DFT results

## Ca4S3 [R-3m], (01-18) surface
r²SCAN+rVV10 results
work function: 2.30 eV